At the PET-OMat-S+D3(BJ) (machine-learned potential) level, Xe (xenon) (#225) shows an energy relative to bcc of -7.06 meV atom⁻¹.

At the HSE06 level, SrAu2O2 (#141) shows a computed Eg^dir of 2.425 eV.

At the PBEsol level, BeMg4Te5 (#82) shows a lowest zone-center optical phonon frequency (negative if imaginary) of 58.88 cm-1, a relative permittivity εr (electronic contribution, averaged over directions) of 6.035, a long-wavelength refractive index n∞ averaged over polarisation directions of 2.457 and an optical anisotropy Δn (ne − no) of 0.005.

At the PBEsol level, NiCu (#156) shows an a-axis length of 2.476 Å, a cell length c of 8.158 Å, a volumetric mass density of 9.374 g/cm^3, a mean nearest-neighbour (NN) spacing of 2.458 Å, a minimum first-shell distance around Ni of 2.440 Å and a largest Ni–ligand distance in the first coordination shell of 2.496 Å.

At the PBEsol+DMFT level, CdMoN2 (P63mc) (-1.5% uniaxial strain along [0001]) shows a maximum long-time d-shell magnetic moment in the paramagnetic phase of 0.000 Bohr magnetons, a highest instantaneous on-site magnetic moment of the d electrons of 1.667 Bohr magnetons and a quasiparticle mass enhancement of 1.043.

According to SOGGA11, C14H22CuN4 (#2) (at p = 0.5 GPa) has a magnetization M of 0.02 Bohr magnetons per atom.

According to TASK, Cr3FeAl4 (#123) (remark: not the ground state) has a magnetization M of 1.50 Bohr magnetons per atom.

According to r²SCAN, scheelite lutetium niobate ((001) plane strained biaxially by +1.6%) (remark: doubtful) has a directionally averaged hole effective mass (harmonic mean) of 2.120 m0.

At the SOGGA level, Zr4NiGaN2 (P-6m2) (-1.5% biaxial strain in the (0001) plane) shows a volume of 14.8 Å3/atom.

According to r²SCAN, K2MgIBr3 (#71) (at p = 1.5 GPa) has a photon energy at which the absorption coefficient reaches 10 μm⁻¹ of 5.555 eV, a reflectance at 589 nm of 8.197 %, an index of refraction n for 589 nm light of 1.802, an extinction coefficient at 589 nm of 0.000, an index of refraction n for 193 nm light of 2.389 and an extinction coefficient at 193 nm of 0.503.

According to WC, HfRu3C (#221) has a volume of 13.3 Å3/atom.

According to GFN1-xTB (tight binding), Nb5Se4 (#87) (+0.75% strain applied along the [100] axis) has a DOS within ~0.2 eV of EF of 1.506 states/eV per atom.